First-principles data

At the optB88-vdW//r2SCAN+rVV10 level, the reaction MoOF4 → MoOF4* (in which the surface's Si-H bond parts) on Si(100)-(2×1):H with one H per dimer atom (1.18 nm² cell) (remark: r2SCAN+rVV10 missed its lab check on barriers; a higher saddle may lie on the way; a spin crossing wasn't calculated; an electron probably moves on adsorption; its electronic state is in doubt; the path was followed in a higher electronic state) shows an activation energy from the adsorbed state of 1.28 eV. According to rev-vdW-DF2//r2SCAN+rVV10, the reaction O-H* + SiMe3Cl → O-SiMe3* + HCl (first ligand exchange) on α-cristobalite SiO$_{2}$(101) with 4.9 single Si-OH groups per nm² (1.63 nm² cell) (remark: r2SCAN+rVV10 missed its lab check on barriers) has an activation barrier relative to the adsorbed state of 1.00 eV, a transition-state energy relative to the separated reactants of 0.48 eV, an E$_{a}$,rev (from adsorbed products) of 0.96 eV and an overall energy barrier including desorption (largest rise from any state to a later one) of 1.00 eV. At the ωB97M-V//r2SCAN+rVV10 level, the reaction tBuCOOH → O2CtBu* + H* (by O-H scission; tBuCOOH = pivalic acid) on amorphous Al$_{2}$O$_{3}$ surface bearing 7.2 OH groups per nm² (1.11 nm² cell) (remark: r2SCAN+rVV10 missed its lab check on barriers; includes a surface proton's move; one patch of a glass that a learned potential made; the slab has a lower form) shows an activation energy from the adsorbed state of 0.37 eV. According to ωB97M-V//r2SCAN+rVV10, the reaction N-H* + SiH3(NiPr2) → N-SiH3* + HNiPr2 (first ligand exchange) on β-Si$_{3}$N$_{4}$ (0001) surface with NH$_{2}$ and NH densities of 6.0 and 6.0 nm⁻², respectively (1.50 nm² cell) (remark: r2SCAN+rVV10 missed its lab check on barriers) has an activation barrier relative to the adsorbed state of 1.54 eV, a transition-state energy relative to the separated reactants of 0.93 eV, an E$_{a}$,rev (from adsorbed products) of 1.69 eV and an overall energy barrier including desorption (largest rise from any state to a later one) of 1.54 eV. According to r2SCAN+rVV10, the reaction Mo(NtBu)2(NMe2)* + H2 → MoH(NtBu)(NHtBu)(NMe2)* on AlN(0001), with NH2 on three in four of the top Al atoms and NH3 on the rest, carrying the product of N-H* + Mo(NtBu)2(NMe2)2 → N-Mo(NtBu)2(NMe2)* + HNMe2 (1.00 nm² cell) (remark: not checked against measurements; the polar slab has an unscreened field; the precursor's own reaction is doubtful) has an activation energy from the adsorbed state of 1.80 eV, a transition-state energy relative to the separated reactants of 1.70 eV and an E(adsorbed products) − E(separated reactants) of 0.60 eV. At the RPBE//r2SCAN+rVV10 level, the reaction CH3* + H* → CH4(g) (recombinative desorption) at neighbouring atoms of two dimers in one row (Si-CH3 and Ge-H) on otherwise H-passivated Si(001)-2×1 surface (2.36 nm² cell) (remark: r2SCAN+rVV10 missed its lab check on barriers; a state with two lone dangling bonds may have a lower, spin-polarized form) shows an E$_{act}$ of 2.58 eV and an E$_{a}$,rev (from adsorbed products) of 1.16 eV. At the r2SCAN+rVV10 level, the reaction SiMe3(NMe2) → C5H14NSi* + H* (by C-H scission, on the surface's metal atoms; SiMe3(NMe2) = (dimethylamino)trimethylsilane) on W(110), with half a layer of O in threefold hollows (2×1) (1.13 nm² cell) (remark: this method missed its lab check on barriers; a lower path may exist) shows an activation energy from the adsorbed state of 0.39 eV and a transition-state energy relative to the separated reactants of -0.47 eV.